Simulation summary

When substitutional Sb on the Si site at the (3,1) single Shockley stacking fault on the (0001) plane in hexagonal SiC (carborundum) (P6_3mc) (4H crystal, Zhdanov numbers ordered toward the Si face, Q = +1, vs. the same defect on a hexagonal bulk site on the energetically favored side of the polar fault) is calculated with r2SCAN (VASP) (remark: not checked against measurements; uncertain by about 0.005 eV from the potential step across the fault), the site energy (0.9 Å from the fault's middle towards the anion face, in cubic stacking) is 0.059 eV, the site energy (1.6 Å from the fault's middle towards the cation face, in hexagonal stacking) is 0.076 eV, the site energy (3.5 Å from the fault's middle towards the anion face, in cubic stacking) is 0.024 eV, the site energy (4.1 Å from the fault's middle towards the cation face, in hexagonal stacking) is 0.038 eV and the site energy (13.5 Å from the fault's middle towards the anion face, in cubic stacking) is 0.026 eV. When substitutional Mg on the Ag site at the (111) intrinsic stacking fault in cubic Ag (metallic silver) (Fm-3m) (ΔE = E(site) − E(bulk site)) is calculated with RPBE on rescaled r2SCAN geometries (VASP) (remark: not checked against measurements), the site energy (1.2 Å from the fault's middle, in hexagonal stacking) is -0.008 eV and the site energy (3.6 Å from the fault's middle, in cubic stacking) is -0.001 eV. We ran PBEsol on rescaled r2SCAN geometries (VASP) on the Sb vacancy at the intrinsic stacking fault on (111) in InSb (F-43m) (charge +1, relative to its site in the bulk on the polar fault's lower-energy side) (remark: not checked against measurements; the reference site may not be converged; uncertain by about 0.005 eV from the potential step across the fault) and found that its site energy (0.5 Å from the fault's middle towards the anion face, in hexagonal stacking) is -0.056 eV and its site energy (3.3 Å from the fault's middle towards the cation face, in hexagonal stacking) is -0.009 eV. When interstitial platinum at an extrinsic stacking fault (ESF) on the (111) plane of cubic Ge (germanium) (Fd-3m) (charge q = 0, vs. its ground-state bulk site) is calculated with PBEsol on rescaled r2SCAN geometries (VASP) (remark: not checked against measurements), the site energy (1.7 Å from the fault's middle, beside 6 Ge) is -0.146 eV. When substitutional Zr on the Ga sublattice at an anti-phase boundary on (110) in cubic GaP (gallium monophosphide) (F-43m) (after in-plane rigid-body translation from the ideal structure, charge state +1, relative to the same site in the bulk) is calculated with PBEsol on rescaled r2SCAN geometries (VASP) (remark: not checked against measurements; the reference site may not be converged), the site energy (0.9 Å from the fault's middle, beside 3 P and 1 Ga) is 0.341 eV and the site energy (2.9 Å from the fault's middle, beside 4 P) is -0.128 eV. We ran PBEsol on rescaled r2SCAN geometries (VASP) on Pt_Al at the (111) CTB in cubic Al (aluminium) (Fm-3m) (ΔE = E(site) − E(bulk site)) (remark: not checked against measurements) and found that its site energy (0.0 Å from the fault's middle, in hexagonal stacking) is 0.000 eV, its site energy (2.3 Å from the fault's middle, in cubic stacking) is 0.111 eV and its site energy (4.6 Å from the fault's middle, in cubic stacking) is -0.029 eV. When substitutional Cd on the Au site at the (111) intrinsic stacking fault in cubic Au (gold) (Fm-3m) (ΔE = E(site) − E(bulk site)) is calculated with r2SCAN (VASP) (remark: not checked against measurements), the site energy (1.2 Å from the fault's middle, in hexagonal stacking) is -0.040 eV, the site energy (3.6 Å from the fault's middle, in cubic stacking) is -0.020 eV, the site energy (6.0 Å from the fault's middle, in cubic stacking) is -0.004 eV and the site energy (10.7 Å from the fault's middle, in cubic stacking) is 0.000 eV. We ran HSE06 on r2SCAN geometries (VASP) on palladium interstitial at a coherent twin boundary (CTB) lying on (111) in cubic Si (elemental silicon) (Fd-3m) (charge q = 0, vs. its ground-state bulk site) (remark: not checked against measurements) and found that its site energy (1.1 Å from the fault's middle, beside 6 Si) is -0.059 eV. When Ti_In at the (111) CTB in cubic InP (indium monophosphide) (F-43m) (rotation twin, charge state +1, relative to the same bulk site on the lower-energy side of the polar boundary) is calculated with HSE06 on r2SCAN geometries (VASP) (remark: not checked against measurements; uncertain by about 0.005 eV from the potential step across the fault), the site energy (1.3 Å from the fault's middle towards the anion face, in hexagonal stacking) is -0.025 eV and the site energy (2.1 Å from the fault's middle towards the cation face, in cubic stacking) is -0.007 eV. We ran PBEsol on rescaled r2SCAN geometries (VASP) on Ge on Al's site at the antiphase boundary on (111) in Al3Sc (Pm-3m) (with a shift of 1/2[1-10], relative to its site in the bulk) (remark: not checked against measurements) and found that its site energy (1.1 Å from the fault's middle, beside 8 Al and 4 Sc) is -0.182 eV and its site energy (1.1 Å from the fault's middle, beside 9 Al and 3 Sc) is -0.078 eV. When substitutional P on the Ru site at the (111) intrinsic stacking fault in cubic Ru (elemental ruthenium) (Fm-3m) (ΔE = E(site) − E(bulk site)) is calculated with PBEsol on rescaled r2SCAN geometries (VASP) (remark: not checked against measurements; the reference site may not be converged), the site energy (1.1 Å from the fault's middle, in hexagonal stacking) is 0.323 eV, the site energy (3.2 Å from the fault's middle, in cubic stacking) is 0.145 eV and the site energy (5.4 Å from the fault's middle, in cubic stacking) is -0.021 eV. When the Mo solute atom at the (111) surface of cubic Cu (copper) (Fm-3m) (unreconstructed vicinal (557) surface, A-type steps, terrace width 12.4 Å, one Mo per 7.6 Å of step length, relative to Mo substituting for a surface Cu atom at the terrace center) is calculated with r2SCAN+rVV10 on rescaled PBEsol geometries (remark: not checked against measurements; a single point with large forces left, so relaxing it would change the energy; relaxed with another moment than this method's; a lower electronic state may be missing), the site energy (in place of a step-edge Cu atom) is 0.20 eV, the site energy (in place of a top-layer Cu atom at the step's foot) is -0.20 eV, the site energy (attached to the step as an adatom, with the extra Cu atom at the bulk's energy) is 0.56 eV and the site energy (as an adatom on the terrace, with the extra Cu atom at the bulk's energy) is 1.32 eV. When P_As at the (111) extrinsic stacking fault in cubic GaAs (gallium monoarsenide) (F-43m) (0 charge state, referenced to the corresponding site in the bulk) is calculated with PBEsol on rescaled r2SCAN geometries (VASP) (remark: not checked against measurements), the site energy (1.2 Å from the fault's middle towards the cation face, in cubic stacking) is -0.001 eV and the site energy (2.0 Å from the fault's middle towards the anion face, in hexagonal stacking) is 0.006 eV. When the solute W on the (110) surface of Mo (Im-3m) (unreconstructed, with the step along [1-11], on the vicinal (5 4 -1) surface with terraces 11.5 Å wide, one W per 8.1 Å of step, relative to W in place of a top-layer Mo atom in the terrace's middle) is calculated with r2SCAN+rVV10 on rescaled PBEsol geometries (remark: not checked against measurements), the site energy (in place of a step-edge Mo atom) is 0.14 eV, the site energy (in place of a top-layer Mo atom at the step's foot) is -0.13 eV, the site energy (attached to the step as an adatom, with the extra Mo atom at the bulk's energy) is 1.00 eV and the site energy (as an adatom on the terrace, with the extra Mo atom at the bulk's energy) is 1.78 eV. When magnesium on an aluminum site at an I1-type (0001) stacking fault in hexagonal AlN (aluminium nitride) (P6_3mc) (net charge -1, measured from its energy in the bulk on whichever side of the polar fault is lower in energy) is calculated with HSE06 on r2SCAN geometries (VASP) (remark: not checked against measurements; uncertain by about 0.01 eV from the potential step across the fault), the site energy (1.0 Å from the fault's middle towards the anion face, in cubic stacking) is 0.197 eV, the site energy (1.6 Å from the fault's middle towards the cation face, in hexagonal stacking) is 0.077 eV and the site energy (4.0 Å from the fault's middle towards the cation face, in hexagonal stacking) is -0.004 eV. When Ge_B at the (111) CTB in cubic BP (boron monophosphide) (F-43m) (rotation twin, charge state +1, relative to the same bulk site on the lower-energy side of the polar boundary) is calculated with PBEsol on rescaled r2SCAN geometries (VASP) (remark: not checked against measurements; uncertain by about 0.005 eV from the potential step across the fault), the site energy (1.0 Å from the fault's middle towards the anion face, in hexagonal stacking) is -0.083 eV and the site energy (1.6 Å from the fault's middle towards the cation face, in cubic stacking) is 0.015 eV. We ran HSE06 on r2SCAN geometries (VASP) on Sb on Ga's site at the antiphase boundary on (110) in GaSb (F-43m) (charge 0, relative to its site in the bulk) (remark: not checked against measurements; the reference site may not be converged) and found that its site energy (1.0 Å from the fault's middle, beside 1 Ga and 3 Sb) is -0.204 eV and its site energy (3.3 Å from the fault's middle, beside 4 Sb) is -0.073 eV.